First-principles data

compound; space group; case; functional; result
ordered Ba₀.₅Sr₀.₅Cl₂; P4/nmm, #129; 2:2 superlattice; r2SCAN meta-GGA; "lattice thermal conductivity at 300 K, averaged over x, y and z 1.923 W/(m·K); κ_L perpendicular to c at 300 K 2.049 W/(m·K); lattice thermal conductivity parallel to c (300 K) 1.670 W/(m·K); mean phonon thermal conductivity κ_ph at 300 K, excluding phonon-isotope scattering 1.938 W/(m·K)"
Au4H4SeS3; Cm; -0.8% biaxial strain in the (100) plane; r²SCAN+D3(BJ); lowest ω_opt(Γ) (< 0 if imaginary) 35.02 cm^-1